Relaxed structures from a DFT study of these cases:
- an O vacancy with added 2 H near the interface of SiO2 on the polar faces of GaN
- an O vacancy near the interface of SiO2 on the polar faces of GaN

They can include metastable forms and reference structures, such as a clean host or a free molecule. Learned potentials proposed many of the starting structures, and made any amorphous part.

A periodic cell (Ga79H8N75O72Si33, charge +4), relaxed in r2SCAN:
267
Lattice="11.4786 0 0 -0.4415 11.4701 0 0.483 -0.349 25.1699" pbc="T T T"
N 8.441 7.2 0.497
N 2.284 8.84 0.453
N 4.577 11.103 0.604
N 9.366 4.177 0.696
N 3.21 5.722 0.714
N 0.107 6.471 0.715
N 5.39 8.003 0.682
N 6.233 4.872 0.754
N 10.688 9.55 0.833
N 7.698 10.353 0.843
N 1.865 0.445 0.863
N 10.297 1.183 0.916
N 7.178 1.916 0.906
N 0.994 3.456 0.857
N 4.091 2.71 0.979
Ga 10.234 7.72 1.238
Ga 4.058 9.338 1.213
Ga 3.699 0.868 1.341
Ga 7.999 5.427 1.252
Ga 1.867 7.044 1.262
Ga 7.179 8.543 1.309
Ga 1.004 10.075 1.325
Ga 6.737 0.104 1.384
Ga 8.957 2.426 1.429
Ga 2.747 3.986 1.433
Ga 11.106 4.729 1.353
Ga 4.981 6.193 1.365
Ga 0.545 1.693 1.506
Ga 5.862 3.175 1.526
Ga 9.433 10.88 1.484
N 10.231 7.745 3.244
N 4.072 9.291 3.23
N 3.658 0.863 3.341
N 11.127 4.698 3.325
N 8.039 5.47 3.259
N 4.966 6.228 3.321
N 1.879 7.013 3.259
N 7.17 8.51 3.275
N 1 10.04 3.296
N 6.73 0.095 3.357
N 0.561 1.651 3.436
N 8.928 2.413 3.395
N 2.749 3.95 3.38
N 9.394 10.819 3.418
N 5.847 3.164 3.452
Ga 9.354 4.214 3.947
Ga 3.198 5.739 3.94
Ga 0.099 6.495 3.889
Ga 8.485 7.233 3.917
Ga 5.398 8.02 3.901
Ga 2.329 8.78 3.913
Ga 10.713 9.509 3.924
Ga 4.523 11.052 3.947
Ga 1.892 0.349 3.951
Ga 10.26 1.141 4.006
Ga 7.17 1.873 4
Ga 4.064 2.649 3.991
Ga 0.98 3.45 3.984
Ga 6.298 4.969 3.968
Ga 7.614 10.284 3.953
N 1.875 0.337 5.933
N 0.981 3.423 5.935
N 9.351 4.2 5.919
N 6.288 4.954 5.941
N 3.21 5.709 5.916
N 0.106 6.478 5.897
N 8.482 7.232 5.903
N 5.411 7.999 5.9
N 2.33 8.769 5.902
N 10.713 9.509 5.896
N 7.613 10.273 5.934
N 4.526 11.043 5.944
N 10.254 1.116 5.973
N 7.152 1.871 5.961
N 4.06 2.642 5.974
Ga 6.743 0.08 6.543
Ga 3.632 0.843 6.538
Ga 0.559 1.632 6.521
Ga 8.918 2.411 6.518
Ga 5.841 3.17 6.54
Ga 2.733 3.936 6.538
Ga 11.124 4.682 6.507
Ga 4.969 6.223 6.545
Ga 1.886 6.98 6.489
Ga 10.241 7.745 6.511
Ga 4.096 9.253 6.529
Ga 0.983 10.023 6.514
Ga 9.389 10.772 6.523
Ga 8.04 5.466 6.569
Ga 7.169 8.498 6.553
N 6.755 0.072 8.544
N 0.557 1.622 8.498
N 8.898 2.402 8.471
N 5.829 3.169 8.533
N 2.709 3.921 8.529
N 11.12 4.647 8.482
N 1.915 6.964 8.474
N 10.231 7.736 8.5
N 4.11 9.234 8.542
N 0.975 10.008 8.515
N 9.408 10.747 8.51
N 3.621 0.824 8.554
N 8.027 5.455 8.562
N 4.975 6.205 8.551
N 7.174 8.492 8.557
Ga 0.109 6.45 8.943
Ga 10.231 1.114 8.993
Ga 1.818 0.318 9.106
Ga 7.157 1.884 9.097
Ga 4.049 2.656 9.053
Ga 9.352 4.161 9.121
Ga 3.225 5.67 9.129
Ga 2.315 8.757 9.056
Ga 4.547 11.028 9.058
Ga 0.948 3.391 9.158
Ga 6.276 4.938 9.206
Ga 8.488 7.221 9.199
Ga 5.441 7.958 9.193
Ga 10.716 9.476 9.177
Ga 7.657 10.266 9.156
N 10.19 1.12 10.887
N 0.177 6.45 10.852
N 4.009 2.628 11.024
N 7.114 1.874 11.103
N 9.343 4.146 11.085
N 2.331 8.738 11.075
N 4.528 11.021 11.126
N 1.812 0.304 11.153
N 0.889 3.359 11.231
N 3.222 5.641 11.174
N 8.488 7.209 11.216
N 5.455 7.965 11.249
N 7.703 10.293 11.168
N 6.227 4.908 11.256
Ga 1.896 6.934 11.346
N 10.762 9.419 11.285
Ga 3.599 0.828 11.364
Ga 4.09 9.222 11.519
Ga 6.775 0.077 11.616
Ga 5.765 3.096 11.617
Ga 11.084 4.762 11.615
Ga 0.391 1.511 11.69
Ga 8.917 2.359 11.668
Ga 10.32 7.546 11.693
Ga 9.52 10.853 11.662
Ga 2.679 3.867 11.805
Ga 8.027 5.388 11.815
Ga 7.233 8.533 11.895
Ga 1.049 9.995 11.908
Ga 4.942 6.194 11.989
O 10.712 6.024 13.059
O 11.024 0.347 13.18
H 2.815 3.607 13.339
O 8.908 1.928 13.443
H 3.995 2.554 13.353
O 6.657 -0.151 13.529
O 4.894 2.18 13.537
O 8.268 5.256 13.607
O 1.801 10 13.575
O 7.221 8.925 13.716
O 4.89 6.263 13.807
H 6.279 0.602 14.002
Si 9.886 0.931 14.242
Si 9.698 5.563 14.265
H 0.635 7.976 14.52
Si 7.167 10.285 14.53
O 3.155 7.995 14.625
O 8.579 11.063 14.677
Si 1.784 8.881 14.756
O 6.139 3.828 14.961
O 10.308 4.252 14.953
Si 3.937 6.625 15.062
Si 5.106 2.622 15.16
O 2.818 5.421 15.204
O 9.706 6.841 15.258
O 10.572 1.672 15.495
O 3.65 2.943 15.703
O 1.081 3.364 15.727
O 5.776 1.328 15.898
O 6.233 10.365 15.874
Si 10.968 3.183 15.965
Si 2.497 4.067 16.039
O 7.33 6.152 15.977
Si 6.86 4.61 16.19
O 1.725 9.52 16.242
Si 8.586 7.125 16.376
O 4.684 6.844 16.515
O 8.357 8.744 16.47
O 8.053 3.636 16.644
Si 5.865 -0.047 16.755
O 10.729 9.946 16.781
O 5.705 4.612 17.336
Si 9.238 9.797 17.367
O 4.041 10.945 17.432
O 10.43 3.393 17.496
Si 0.692 9.597 17.484
O 8.423 11.216 17.465
O 2.508 4.397 17.577
O 9.102 6.685 17.833
Si 5.253 6.091 17.878
Si 8.881 3.432 18.029
O 0.615 8.174 18.262
O 6.493 0.177 18.378
O 1.115 10.787 18.518
O 6.597 6.636 18.648
Si 8.167 0.462 18.741
O 8.434 2.025 18.705
O 9.412 9.335 18.903
Si 4.749 -0.154 19.017
Si 2.763 5.016 19.031
O 4.073 5.976 18.959
Si 8.132 6.182 19.045
O 8.419 4.573 19.074
O 4.217 1.297 19.37
O 1.469 5.88 19.434
Si 0.997 7.408 19.657
Si 1.261 -0.064 20.011
O 3.05 3.743 19.954
O 4.078 10.1 20.015
O 8.556 -0.257 20.12
O 1.739 1.48 20.125
O 11.165 -0.258 20.329
Si 3.19 2.197 20.334
O 2.273 8.195 20.25
Si 9.432 10.234 20.265
O 8.568 6.833 20.43
O 11.194 7.36 20.645
Si 2.882 9.469 21.015
O 1.742 10.619 21.079
Si 9.734 7.534 21.311
O 9.406 9.133 21.421
O 3.906 2.22 21.757
O 5.366 0.063 22.297
O 3.262 9.002 22.508
Si 4.821 1.468 22.848
O 9.645 6.84 22.784
O 5.713 8.953 23.393
O 4.93 4.488 23.482
O 11.027 4.621 23.519
O 1.163 7.611 23.472
O 6.023 2.233 23.619
O 9.779 2.23 23.603
O 8.355 4.429 23.627
O 2.323 4.996 23.557
O 6.954 6.56 23.641
O 1.118 1.173 23.727
O 7.773 -0.245 23.789
O 4.239 6.914 23.797
O 8.29 8.641 23.823
Si 2.29 8.685 23.81
Ga 5.589 10.692 23.765
O 9.9 10.653 23.831
Ga 0.771 5.875 23.921
Si 8.506 7.054 23.927
O 1.589 10.164 23.894
O 3.705 0.951 23.97
Si 9.781 3.77 24.034
Ga 6.599 4.011 23.971
Ga 10.848 0.895 24.111
Si 3.768 5.369 24.08
Si 5.712 7.551 24.075
Si 8.429 10.173 24.24
Si 2.288 0.243 24.271
H 7.625 1.537 25.049
H 1.492 3.048 25.003
H 11.123 9.329 24.986
H 4.671 2.392 25.135

A periodic cell (Ga79H8N75O72Si33, charge +4), relaxed in r2SCAN:
267
Lattice="11.4786 0 0 -0.4415 11.4701 0 0.483 -0.349 25.1699" pbc="T T T"
N 8.488 7.226 0.505
N 2.33 8.867 0.459
N 4.636 11.141 0.603
N 9.422 4.207 0.708
N 3.261 5.756 0.73
N 0.157 6.498 0.739
N 5.436 8.046 0.691
N 6.283 4.908 0.76
N 10.744 9.587 0.839
N 7.759 10.39 0.842
N 1.921 0.476 0.875
N 10.357 1.212 0.916
N 7.238 1.953 0.904
N 1.052 3.489 0.867
N 4.152 2.748 0.981
Ga 10.288 7.757 1.248
Ga 4.108 9.382 1.22
Ga 3.76 0.907 1.345
Ga 8.053 5.456 1.264
Ga 1.92 7.079 1.278
Ga 7.232 8.582 1.314
Ga 1.06 10.108 1.342
Ga 6.796 0.142 1.385
Ga 9.018 2.456 1.439
Ga 2.805 4.02 1.447
Ga 11.162 4.757 1.374
Ga 5.036 6.232 1.375
Ga 0.604 1.728 1.515
Ga 5.924 3.212 1.534
Ga 9.491 10.914 1.496
N 4.139 9.347 3.232
N 3.731 0.917 3.343
N 11.201 4.746 3.342
N 8.112 5.52 3.267
N 5.037 6.282 3.329
N 1.949 7.069 3.269
N 10.302 7.8 3.253
N 7.241 8.565 3.278
N 1.071 10.094 3.308
N 6.804 0.148 3.358
N 0.634 1.705 3.442
N 9.004 2.46 3.404
N 2.82 4.001 3.39
N 9.467 10.871 3.428
N 5.925 3.215 3.456
Ga 3.267 5.795 3.946
Ga 0.171 6.549 3.897
Ga 8.557 7.288 3.922
Ga 5.468 8.08 3.905
Ga 2.401 8.837 3.929
Ga 10.787 9.564 3.941
Ga 1.967 0.406 3.962
Ga 10.341 1.193 4.022
Ga 7.246 1.925 4.013
Ga 4.141 2.703 3.995
Ga 1.056 3.499 4.004
Ga 9.428 4.263 3.956
Ga 6.371 5.022 3.975
Ga 7.687 10.341 3.963
Ga 4.597 11.108 3.952
N 1.966 0.412 5.939
N 9.442 4.262 5.927
N 6.375 5.024 5.948
N 3.29 5.783 5.917
N 0.192 6.55 5.898
N 8.571 7.304 5.906
N 5.494 8.079 5.898
N 2.415 8.844 5.917
N 10.805 9.584 5.914
N 7.702 10.346 5.941
N 4.613 11.116 5.94
N 10.356 1.183 5.988
N 7.244 1.938 5.976
N 4.155 2.715 5.967
N 1.072 3.487 5.959
Ga 3.727 0.921 6.543
Ga 9.018 2.471 6.529
Ga 2.837 4.006 6.543
Ga 11.214 4.759 6.511
Ga 5.051 6.304 6.531
Ga 1.969 7.056 6.501
Ga 10.333 7.818 6.518
Ga 4.183 9.337 6.547
Ga 1.077 10.107 6.537
Ga 9.477 10.846 6.542
Ga 6.824 0.145 6.557
Ga 0.658 1.695 6.558
Ga 5.927 3.238 6.551
Ga 8.135 5.535 6.564
Ga 7.255 8.57 6.553
N 3.737 0.93 8.528
N 9.024 2.464 8.485
N 2.839 4.009 8.526
N 11.221 4.747 8.484
N 5.064 6.309 8.521
N 2.004 7.054 8.486
N 10.34 7.828 8.504
N 1.088 10.121 8.537
N 9.506 10.836 8.527
N 6.845 0.148 8.55
N 0.684 1.701 8.557
N 5.931 3.251 8.553
N 8.144 5.537 8.556
N 7.27 8.574 8.552
N 4.207 9.341 8.557
Ga 10.351 1.183 9.043
Ga 0.206 6.543 8.974
Ga 7.273 1.953 9.08
Ga 4.145 2.723 9.11
Ga 1.076 3.515 9.127
Ga 9.462 4.229 9.12
Ga 6.371 5.054 9.148
Ga 3.327 5.766 9.128
Ga 2.414 8.85 9.067
Ga 4.624 11.149 9.114
Ga 2 0.413 9.17
Ga 8.593 7.316 9.179
Ga 5.531 8.052 9.188
Ga 10.828 9.575 9.185
Ga 7.752 10.347 9.165
N 0.273 6.546 10.905
N 10.364 1.19 10.973
N 7.245 1.96 11.082
N 4.146 2.742 11.089
N 9.455 4.199 11.079
N 3.326 5.763 11.143
N 2.43 8.85 11.084
N 4.613 11.156 11.127
N 1.05 3.522 11.174
N 6.326 5.065 11.18
N 8.598 7.314 11.201
N 5.538 8.058 11.242
N 10.887 9.513 11.23
N 7.804 10.373 11.163
N 2.026 0.444 11.252
Ga 5.926 3.251 11.431
Ga 2.003 7.048 11.362
Ga 0.619 1.696 11.461
Ga 4.196 9.352 11.483
Ga 6.88 0.161 11.608
Ga 11.187 4.841 11.63
Ga 9.038 2.415 11.713
Ga 8.13 5.484 11.717
Ga 10.419 7.672 11.662
Ga 9.613 10.893 11.727
Ga 3.809 1.006 11.823
Ga 2.835 4 11.849
Ga 7.31 8.619 11.88
Ga 1.145 10.116 11.911
Ga 5.016 6.298 11.988
O 10.745 5.947 13.117
O 10.753 -0.082 13.375
O 8.874 1.819 13.428
H 2.874 3.858 13.375
O 6.543 -0.18 13.466
O 8.2 5.291 13.507
O 4.608 1.389 13.623
O 1.842 10.051 13.601
H 5.74 0.394 13.699
O 7.186 8.932 13.712
O 4.78 6.267 13.814
Si 9.622 5.505 14.219
Si 9.732 0.766 14.303
H 0.438 8.106 14.368
Si 6.952 10.286 14.51
O 2.929 7.888 14.645
Si 1.643 8.897 14.721
O 5.829 3.574 14.753
Si 4.747 2.364 14.89
O 10.011 4.122 14.935
O 8.249 11.126 14.928
Si 3.802 6.579 15.065
O 2.761 5.324 15.314
O 9.599 6.746 15.261
O 10.493 1.559 15.491
O 3.37 2.732 15.567
O 0.841 3.429 15.751
O 5.905 10.264 15.799
Si 10.749 3.097 15.93
O 7.266 5.83 15.914
Si 2.344 3.935 16.035
Si 6.562 4.377 16.013
O 5.721 1.375 16.094
O 1.525 9.494 16.222
H 6.535 1.964 16.352
Si 8.439 6.919 16.354
O 4.58 6.865 16.498
O 8.136 8.526 16.504
O 7.551 3.178 16.594
Si 5.669 -0.191 16.798
O 10.501 9.83 16.777
O 5.404 4.517 17.131
O 10.062 3.274 17.414
Si 9.019 9.606 17.364
O 3.781 10.952 17.398
Si 0.49 9.548 17.46
O 8.148 10.991 17.511
O 2.464 4.051 17.604
Si 5.074 5.984 17.799
O 8.951 6.471 17.811
Si 8.536 3.194 17.955
O 0.474 8.13 18.248
O 6.261 -0.014 18.414
O 0.904 10.752 18.492
O 6.428 6.479 18.577
O 8.181 1.809 18.714
Si 7.942 0.242 18.797
O 8.059 4.368 18.94
O 3.911 5.808 18.89
O 9.236 9.163 18.901
Si 4.491 -0.213 19.009
Si 2.602 4.846 18.988
Si 7.944 5.998 18.998
O 1.296 5.756 19.224
O 4.024 1.252 19.371
Si 0.859 7.27 19.58
Si 1.063 -0.195 20.027
O 2.787 3.662 20.05
O 3.825 10.023 19.971
O 2.159 7.973 20.237
O 7.91 11.01 20.168
O 1.606 1.317 20.263
Si 9.264 10.069 20.259
O 10.511 11.103 20.305
Si 3.024 2.119 20.404
O 8.445 6.594 20.393
O 11.063 7.18 20.571
Si 2.691 9.297 20.98
O 1.466 10.353 21.045
Si 9.611 7.352 21.251
O 9.274 8.947 21.386
O 3.863 2.182 21.758
O 5.388 0.073 22.279
O 3.208 8.92 22.449
Si 4.843 1.478 22.834
O 9.578 6.751 22.756
O 5.713 8.979 23.388
O 4.957 4.507 23.496
O 11.063 4.645 23.526
O 1.135 7.647 23.524
O 9.837 2.248 23.613
O 6.055 2.258 23.571
O 8.386 4.421 23.645
O 2.357 5.031 23.574
O 1.176 1.189 23.728
O 6.968 6.58 23.661
O 7.822 -0.237 23.771
O 4.267 6.94 23.814
Si 2.306 8.689 23.822
O 8.337 8.653 23.836
Ga 5.635 10.723 23.755
O 9.949 10.67 23.806
Si 8.521 7.062 23.944
O 1.672 10.195 23.892
O 3.765 0.974 23.992
Si 9.824 3.787 24.048
Ga 6.628 4.027 23.977
Ga 0.801 5.895 23.95
Ga 10.904 0.909 24.114
Si 3.803 5.395 24.099
Si 5.735 7.584 24.089
Si 8.483 10.191 24.238
Si 2.346 0.269 24.288
H 7.694 1.576 25.047
H 1.55 3.088 25.012
H 11.18 9.362 24.992
H 4.723 2.432 25.136

A periodic cell (Ga79H8N75O72Si33, charge +4), relaxed in r2SCAN:
267
Lattice="11.4786 0 0 -0.4415 11.4701 0 0.483 -0.349 25.1699" pbc="T T T"
N 8.478 7.218 0.517
N 2.321 8.861 0.46
N 4.627 11.132 0.605
N 9.412 4.2 0.707
N 3.25 5.748 0.732
N 0.147 6.494 0.74
N 5.427 8.038 0.695
N 6.273 4.9 0.759
N 10.734 9.581 0.841
N 7.75 10.384 0.846
N 1.913 0.47 0.869
N 10.348 1.205 0.916
N 7.228 1.945 0.903
N 1.041 3.484 0.866
N 4.141 2.74 0.976
Ga 4.099 9.373 1.228
Ga 3.75 0.9 1.349
Ga 8.042 5.446 1.272
Ga 1.91 7.072 1.284
Ga 10.279 7.752 1.257
Ga 7.222 8.576 1.325
Ga 1.05 10.104 1.346
Ga 6.787 0.137 1.392
Ga 9.008 2.449 1.442
Ga 11.152 4.751 1.377
Ga 5.026 6.223 1.38
Ga 0.595 1.722 1.516
Ga 5.912 3.203 1.535
Ga 2.795 4.012 1.45
Ga 9.482 10.909 1.503
N 4.127 9.343 3.235
N 3.718 0.913 3.341
N 11.188 4.743 3.342
N 8.099 5.516 3.271
N 5.026 6.278 3.331
N 1.937 7.066 3.27
N 10.29 7.797 3.257
N 7.229 8.562 3.283
N 1.059 10.091 3.309
N 6.792 0.144 3.359
N 0.622 1.7 3.441
N 8.992 2.456 3.403
N 2.808 3.998 3.39
N 9.455 10.868 3.431
N 5.911 3.211 3.454
Ga 0.159 6.545 3.903
Ga 8.544 7.285 3.929
Ga 5.455 8.076 3.912
Ga 2.389 8.834 3.934
Ga 10.775 9.562 3.948
Ga 1.955 0.403 3.966
Ga 10.328 1.19 4.028
Ga 7.234 1.922 4.016
Ga 4.129 2.699 4
Ga 1.043 3.495 4.005
Ga 9.416 4.258 3.961
Ga 6.358 5.017 3.98
Ga 3.255 5.792 3.95
Ga 7.675 10.338 3.97
Ga 4.584 11.105 3.957
N 1.951 0.411 5.938
N 9.428 4.261 5.928
N 6.359 5.022 5.95
N 3.277 5.785 5.918
N 0.179 6.548 5.9
N 8.555 7.305 5.91
N 5.48 8.079 5.902
N 2.402 8.845 5.918
N 10.79 9.585 5.917
N 7.687 10.346 5.942
N 4.598 11.116 5.938
N 10.34 1.183 5.992
N 7.23 1.938 5.973
N 4.14 2.715 5.968
N 1.057 3.486 5.957
Ga 3.712 0.919 6.549
Ga 8.999 2.471 6.536
Ga 2.82 4.007 6.544
Ga 11.2 4.757 6.515
Ga 5.038 6.304 6.537
Ga 1.956 7.057 6.506
Ga 10.319 7.818 6.521
Ga 1.062 10.108 6.543
Ga 9.46 10.846 6.549
Ga 6.809 0.146 6.563
Ga 0.644 1.695 6.561
Ga 5.914 3.235 6.557
Ga 8.12 5.534 6.566
Ga 7.24 8.574 6.562
Ga 4.17 9.338 6.553
N 6.827 0.152 8.545
N 3.718 0.931 8.525
N 8.998 2.467 8.49
N 2.817 4.016 8.521
N 11.205 4.747 8.486
N 5.051 6.313 8.526
N 1.99 7.059 8.489
N 10.326 7.829 8.503
N 1.072 10.124 8.54
N 9.485 10.839 8.531
N 0.668 1.704 8.554
N 5.917 3.25 8.553
N 8.126 5.539 8.553
N 7.255 8.584 8.561
N 4.193 9.346 8.558
Ga 10.334 1.189 9.036
Ga 0.191 6.544 8.974
Ga 7.251 1.946 9.103
Ga 4.124 2.728 9.101
Ga 1.058 3.513 9.135
Ga 9.444 4.233 9.121
Ga 3.313 5.769 9.129
Ga 2.402 8.858 9.072
Ga 4.611 11.157 9.128
Ga 1.983 0.417 9.179
Ga 6.355 5.051 9.15
Ga 8.577 7.317 9.173
Ga 5.515 8.06 9.194
Ga 10.809 9.578 9.184
Ga 7.726 10.365 9.187
N 0.26 6.549 10.904
N 10.337 1.204 10.959
N 7.215 1.955 11.105
N 4.113 2.756 11.059
N 9.438 4.21 11.082
N 3.314 5.771 11.145
N 2.42 8.857 11.089
N 4.587 11.166 11.12
N 2 0.444 11.25
N 1.026 3.521 11.187
N 6.309 5.062 11.181
N 8.586 7.308 11.187
N 10.865 9.517 11.233
N 7.775 10.399 11.18
N 5.528 8.071 11.257
Ga 5.891 3.245 11.435
Ga 1.991 7.056 11.352
Ga 0.59 1.689 11.484
Ga 4.186 9.373 11.5
Ga 11.169 4.849 11.632
Ga 6.815 0.175 11.735
Ga 9.01 2.422 11.7
Ga 8.11 5.484 11.717
Ga 10.401 7.676 11.655
Ga 9.595 10.909 11.71
Ga 3.788 1.016 11.822
Ga 2.819 4.002 11.845
Ga 7.316 8.623 11.858
Ga 1.127 10.119 11.91
Ga 5.009 6.303 11.977
O 10.722 5.99 13.118
O 10.807 0.001 13.332
O 8.914 1.887 13.443
H 2.854 3.907 13.377
O 4.455 1.51 13.529
O 8.188 5.299 13.514
O 6.084 11.26 13.518
O 1.787 10.01 13.613
O 7.359 8.9 13.72
O 4.825 6.272 13.816
Si 9.601 5.558 14.221
Si 9.79 0.829 14.282
Si 7.086 10.347 14.319
H 0.487 7.999 14.418
O 2.99 7.903 14.668
Si 1.657 8.853 14.73
Si 4.716 2.356 14.813
O 5.848 3.53 14.773
O 8.339 11.149 14.915
O 10.024 4.217 14.997
Si 3.855 6.583 15.067
O 9.526 6.833 15.242
O 2.828 5.329 15.342
O 10.532 1.612 15.487
O 3.429 2.729 15.659
O 0.878 3.459 15.698
Si 10.787 3.15 15.926
O 7.249 5.806 15.931
O 6.129 10.113 15.893
O 5.798 1.243 16
Si 2.38 3.938 16.041
Si 6.566 4.332 16.032
H 6.605 1.829 16.206
O 1.535 9.451 16.236
H 6.667 9.352 16.346
Si 8.388 6.912 16.36
O 4.65 6.878 16.5
O 7.598 3.172 16.597
O 8.004 8.542 16.597
Si 5.757 -0.223 16.803
O 10.496 9.709 16.764
O 5.417 4.496 17.157
O 10.115 3.293 17.425
Si 9.038 9.589 17.41
O 3.88 10.848 17.37
Si 0.498 9.478 17.465
O 8.2 10.993 17.529
O 2.402 4.074 17.613
Si 5.094 5.971 17.804
O 8.95 6.508 17.808
Si 8.586 3.206 17.948
O 0.49 8.071 18.265
O 6.325 -0.028 18.408
O 0.877 10.704 18.482
O 6.442 6.474 18.592
O 8.245 1.822 18.725
Si 8 0.262 18.818
O 8.099 4.379 18.932
O 3.907 5.818 18.871
O 9.258 9.161 18.94
Si 2.612 4.839 19
Si 7.964 6.002 19.008
Si 4.085 11.202 18.992
O 4.037 1.195 19.316
O 1.31 5.726 19.314
Si 0.875 7.248 19.622
Si 1.086 -0.208 20.014
O 2.862 3.634 20.023
O 3.874 9.975 19.961
O 1.623 1.312 20.203
O 7.944 11.022 20.188
O 2.173 7.973 20.252
Si 9.29 10.07 20.303
O 10.542 11.093 20.336
Si 3.055 2.085 20.364
O 8.464 6.601 20.399
O 11.074 7.188 20.606
Si 2.723 9.288 20.992
O 1.526 10.375 21.028
Si 9.62 7.348 21.281
O 9.281 8.943 21.419
O 3.889 2.127 21.715
O 5.391 0.039 22.284
O 3.22 8.915 22.464
Si 4.85 1.45 22.826
O 9.575 6.738 22.776
O 5.718 8.961 23.385
O 4.944 4.486 23.501
O 11.056 4.637 23.526
O 1.138 7.636 23.516
O 6.056 2.242 23.554
O 9.833 2.24 23.608
O 8.377 4.407 23.64
O 2.349 5.022 23.573
O 1.167 1.178 23.719
O 6.963 6.567 23.668
O 7.817 -0.249 23.77
O 4.264 6.925 23.814
O 8.334 8.642 23.844
Si 2.302 8.681 23.831
Ga 5.631 10.701 23.771
O 9.941 10.663 23.803
O 1.666 10.187 23.883
O 3.755 0.969 23.977
Si 9.816 3.778 24.049
Ga 6.62 4.013 23.98
Ga 0.794 5.887 23.956
Si 8.513 7.053 23.962
Ga 10.897 0.901 24.117
Si 3.796 5.383 24.103
Si 5.73 7.571 24.096
Si 8.477 10.181 24.245
Si 2.338 0.262 24.283
H 7.685 1.567 25.046
H 1.539 3.084 25.012
H 11.168 9.356 24.994
H 4.705 2.424 25.13
